Simulation summary

1. Al6AsN3P2 (Pm): r2SCAN meta-GGA mean shortest distance from Al to any other atom 1.940 Å